Computed values

1. ordered MgTe0.75Se0.25 [No. 221]: AM05 (remark: doubtful: it includes the strain energy of another functional's geometry) energy of mixing from MgSe and MgTe in the Fm-3m structure 36.55 meV/atom
2. Mg6Te5Se [No. 12]: vdW-DF-cx (remark: doubtful: it includes the strain energy of another functional's geometry) energy of mixing from MgSe and MgTe in the Fm-3m structure 13.38 meV/atom